At the PET-OMat-S (machine-learned potential) level, a neutral gallium-on-aluminum antisite (site 2 of 3) in GaAlN$_{2}$ (P3m1, no. 156) (48-atom simulation cell, with respect to the elemental phases) shows a defect formation energy of 1.9 eV.